DFT results

Formula & Space group & System & Functional & Density of states N(E) averaged over approximately EF ± 0.2 eV [states/eV per atom] & Strain energy [meV atom⁻¹] & Tension-positive uniaxial stress [GPa] \\
\hline
CoFeSi₄ & No. 166 & -1.2% uniaxial strain along [1-100] & vdW-DF & 0.645 & 0.587 & -1.200 \\